EuCaGe in Pnma, orthorhombic / PBE+U / cell volume per atom: 30.3 Å^3/atom
Ag4PdCuSn2 in Pm, monoclinic / vdW-DF-C09 / density of states N(E) averaged over approximately EF ± 0.2 eV: 0.296 states/eV per atom
LaMn4Zn8 in I4/mmm, tetragonal, on the lattice of LaMn4Al8 / GGA-PBEsol / avg. NN distance rNN: 2.639 Å / average distance from the Zn site to the atoms in its nearest-neighbour shell: 2.807 Å
A15 Mo3Ge, on the lattice of Mo3Pt / DFT-LDA / theoretical energy gap: 0.00 eV [experiment: unstrained Mo3Ge (A15, Pm-3n): band gap = 0 eV (a metal, no gap)]